Calculations on Si: silicon with 1 N and 1 H added, and 3 Si removed, in charge state −2, structure 6fdee1 with PBEsol yield an E − E_initial of -1.58 eV.